First-principles data

Calculations on randomly placed Pd atoms on Cu sites in Cu (Fm-3m) (25.0 per 100 lattice sites, atoms at rest, averaged over directions) with LDA + Kubo-Greenwood on PBEsol geometries yield a residual resistivity of 13.2 μΩ cm and a residual resistivity per defect concentration of 0.53 μΩ cm per % of sites.

Calculations on non-crystalline Ru48Mo12N40 (static configuration from a melt quench) with PBEsol + Kubo-Greenwood (remark: the same calculation in r2SCAN missed its lab check on glasses; some light atoms bonded to each other; not fully relaxed; a learned potential made the glass) yield a residual resistivity of 182 μΩ cm.

With LDA + Kubo-Greenwood on PBEsol geometries, we obtain for amorphous Ni60Al15C25 (melt-quenched, begun with parallel moments, atoms at rest, two spin channels in parallel) (remark: the same calculation in PBEsol missed its lab check on glasses; some light atoms bonded to each other; a learned potential made the glass) a residual resistivity of 187 μΩ cm.

With PBEsol + Kubo-Greenwood, we obtain for randomly placed Al atoms on Si sites in NiSi2 (Fm-3m) (5.8 per 100 lattice sites, or 9% of the Si sites, atoms at rest, averaged over directions) (remark: the extrapolation to zero broadening is over 20% unsure) a residual resistivity of 8.4 μΩ cm and a residual resistivity per defect concentration of 1.4 μΩ cm per % of sites.

With PBEsol + Kubo-Greenwood, we obtain for a random distribution of Ge on the Al sublattice of Al1 Ni1 (Pm-3m) (concentration 12% on the aluminum sublattice, 6.1 per 100 sites overall, frozen ions, orientationally averaged) a residual resistivity of 3.4 μΩ cm and a residual resistivity per defect concentration of 0.55 μΩ cm per % of sites.

Calculations on a random distribution of Cu on the Ru sublattice of Ru (P6_3/mmc) (c = 12.0/100 per lattice site, no phonons, direction-averaged) with r2SCAN + Kubo-Greenwood on PBEsol geometries yield a residual resistivity of 48.5 μΩ cm and a residual resistivity per defect concentration of 4.0 μΩ cm per % of sites.

With PBEsol + Kubo-Greenwood, we obtain for non-crystalline Ru50Zr50 (static configuration from a melt quench) (remark: the same calculation in r2SCAN missed its lab check on glasses; a learned potential made the glass) a residual resistivity of 155 μΩ cm.

Calculations on randomly placed W atoms on Al sites in Al3Sc (Pm-3m) (5.8 per 100 lattice sites, or 8% of the Al sites, atoms at rest, averaged over directions) with LDA + Kubo-Greenwood on PBEsol geometries yield a residual resistivity of 125 μΩ cm and a residual resistivity per defect concentration of 22 μΩ cm per % of sites.